DFT results

Within r2SCAN, La2Pd4Ge3As (P4mm) is found to have an unscreened free-electron (Drude) plasma energy of 4.70 eV, a lowest unscreened intraband plasma energy over electric-field directions of 4.15 eV, a lowest bulk plasmon energy of 14.17 eV, a solar absorptance at zero transmittance of 46 %, a daylight transmittance of a 10 nm film of 37 % and a width of the photon-energy range with hyperbolic dispersion of 0.00 eV.
Within r2SCAN, Rh3In4 intermetallic (R-3m) is found to have an unscreened free-electron (Drude) plasma energy of 4.99 eV, a lowest unscreened intraband plasma energy over electric-field directions of 4.05 eV, a lowest bulk plasmon energy of 12.51 eV, a quasi-static Q_LSPR (−ε1/ε2) at 633 nm of 0.47, a solar absorptance at zero transmittance of 42 % and a daylight transmittance of a 10 nm film of 36 %.
Gd (R-3m) was studied in r2SCAN, where its unscreened free-electron (Drude) plasma energy equals 2.43 eV, its lowest unscreened intraband plasma energy over electric-field directions equals 1.48 eV, its lowest bulk plasmon energy equals 11.75 eV, its quasi-static Q_LSPR (−ε1/ε2) at 633 nm equals 0.00, its solar absorptance at zero transmittance equals 46 % and its daylight transmittance of a 10 nm film equals 29 %.
Within r2SCAN, VCoRhZn intermetallic (P4mm) is found to have an unscreened free-electron (Drude) plasma energy of 2.67 eV, a lowest bulk plasmon energy of 13.57 eV, a solar absorptance at zero transmittance of 42 %, a daylight transmittance of a 10 nm film of 15 % and a mean ε2 over 800–2500 nm (interband only, no Drude term) of 35.
the calcium zinc germanide CaZnGe (P-6m2) was studied in r2SCAN, where its unscreened free-electron (Drude) plasma energy equals 2.20 eV, its lowest unscreened intraband plasma energy over electric-field directions equals 1.26 eV, its lowest bulk plasmon energy equals 13.36 eV, its solar absorptance at zero transmittance equals 54 %, its daylight transmittance of a 10 nm film equals 17 % and its width of the photon-energy range with hyperbolic dispersion equals 0.01 eV.
Hf4NbIn3 intermetallic (P4/mmm) was studied in r2SCAN, where its unscreened free-electron (Drude) plasma energy equals 3.57 eV, its lowest unscreened intraband plasma energy over electric-field directions equals 1.23 eV, its lowest bulk plasmon energy equals 14.87 eV, its solar absorptance at zero transmittance equals 42 %, its daylight transmittance of a 10 nm film equals 20 % and its width of the photon-energy range with hyperbolic dispersion equals 0.07 eV.
LaAg2Zn (Fm-3m) was studied in r2SCAN, where its unscreened free-electron (Drude) plasma energy equals 5.09 eV, its lowest bulk plasmon energy equals 11.17 eV, its quasi-static Q_LSPR (−ε1/ε2) at 633 nm equals 0.99, its solar absorptance at zero transmittance equals 36 %, its daylight transmittance of a 10 nm film equals 42 % and its mean ε2 over 800–2500 nm (interband only, no Drude term) equals 26.
Within r²SCAN+rVV10, Ni2SbSe3 (R-3m) is found to have an unscreened free-electron (Drude) plasma energy of 4.15 eV, a lowest unscreened intraband plasma energy over electric-field directions of 3.38 eV, a lowest bulk plasmon energy of 19.73 eV, a quasi-static Q_LSPR (−ε1/ε2) at 633 nm of 0.41, a solar absorptance at zero transmittance of 37 % and a daylight transmittance of a 10 nm film of 26 %.
the calcium copper gallium silicide Ca2Cu4GaSi3 (P-4m2) was studied in r2SCAN, where its unscreened free-electron (Drude) plasma energy equals 6.04 eV, its lowest unscreened intraband plasma energy over electric-field directions equals 5.81 eV, its lowest bulk plasmon energy equals 14.74 eV, its quasi-static Q_LSPR (−ε1/ε2) at 633 nm equals 0.42, its solar absorptance at zero transmittance equals 35 % and its daylight transmittance of a 10 nm film equals 37 %.
Nb5Pt4Cu intermetallic (P4/mmm) was studied in r2SCAN, where its unscreened free-electron (Drude) plasma energy equals 5.91 eV, its lowest unscreened intraband plasma energy over electric-field directions equals 4.34 eV, its lowest bulk plasmon energy equals 13.78 eV, its quasi-static Q_LSPR (−ε1/ε2) at 633 nm equals 0.27, its solar absorptance at zero transmittance equals 35 % and its daylight transmittance of a 10 nm film equals 17 %.
LaRh6GeAs3 (P-6m2) was studied in r2SCAN, where its unscreened free-electron (Drude) plasma energy equals 3.10 eV, its lowest bulk plasmon energy equals 17.99 eV, its solar absorptance at zero transmittance equals 47 %, its daylight transmittance of a 10 nm film equals 18 %, its width of the photon-energy range with hyperbolic dispersion equals 0.00 eV and its mean ε2 over 800–2500 nm (interband only, no Drude term) equals 25.
the lanthanum bismuth nitride La4Bi2N (I4/mmm) was studied in r²SCAN+rVV10, where its unscreened free-electron (Drude) plasma energy equals 2.78 eV, its lowest unscreened intraband plasma energy over electric-field directions equals 2.23 eV, its lowest bulk plasmon energy equals 10.88 eV, its solar absorptance at zero transmittance equals 59 %, its daylight transmittance of a 10 nm film equals 43 % and its width of the photon-energy range with hyperbolic dispersion equals 0.00 eV.
Within r2SCAN, BaMgPd2Ga2 (P-3m1) is found to have an unscreened free-electron (Drude) plasma energy of 4.84 eV, a lowest unscreened intraband plasma energy over electric-field directions of 1.96 eV, a lowest bulk plasmon energy of 11.06 eV, a quasi-static Q_LSPR (−ε1/ε2) at 633 nm of 0.22, a solar absorptance at zero transmittance of 38 % and a daylight transmittance of a 10 nm film of 32 %.
Within r2SCAN, Ti2CoGe2 (C2/m) is found to have an unscreened free-electron (Drude) plasma energy of 2.70 eV, a lowest unscreened intraband plasma energy over electric-field directions of 2.03 eV, a lowest bulk plasmon energy of 18.44 eV, a solar absorptance at zero transmittance of 45 %, a daylight transmittance of a 10 nm film of 23 % and a width of the photon-energy range with hyperbolic dispersion of 0.00 eV.
Within r2SCAN, Ba3LaZn4 intermetallic (P4/mmm) is found to have an unscreened free-electron (Drude) plasma energy of 3.86 eV, a lowest unscreened intraband plasma energy over electric-field directions of 2.86 eV, a lowest bulk plasmon energy of 8.72 eV, a quasi-static Q_LSPR (−ε1/ε2) at 633 nm of 0.42, a solar absorptance at zero transmittance of 37 % and a daylight transmittance of a 10 nm film of 33 %.
Within r2SCAN, Sc4Ni2Pt intermetallic (R-3m) is found to have an unscreened free-electron (Drude) plasma energy of 3.48 eV, a lowest bulk plasmon energy of 12.43 eV, a quasi-static Q_LSPR (−ε1/ε2) at 633 nm of 0.04, a solar absorptance at zero transmittance of 46 %, a daylight transmittance of a 10 nm film of 35 % and a width of the photon-energy range with hyperbolic dispersion of 0.00 eV.